Calculated properties

MgCuP(11-20) surface in #186, 11.8 Å thick
functional: GGA-PBEsol
ionization potential: 3.78 eV

Zr2TaSe6 in #148, isolated sheet, 1L
functional: DFT-LDA
computed band gap: 0.00 eV

cinnabar-type HgSe, molybdenum on the mercury site, on 1 of 12 sublattice sites
functional: r2SCAN50
remark: doubtful: the moment doesn't fit the electron count, so bands are partly filled on this k-mesh
computed widest gap near the Fermi level: 2.020 eV
computed gap between filled and empty levels: 0.000 eV
net spin moment of the cell: 3 μB
largest spin moment on one atom: 2.466 μB
measured: undoped HgSe (F-43m): band gap = 0.0 eV (zero-gap material)

Fe2TiO5 in #15, zirconium on the titanium site, on 1 of 4 sublattice sites
functional: PBE0-1/3
computed widest gap near the Fermi level: 5.297 eV
computed gap between filled and empty levels: 5.297 eV
net spin moment of the cell: 0.000 μB
largest spin moment on one atom: 4.121 μB
measured: undoped Fe2TiO5 (Cmcm): band gap = 2.18 eV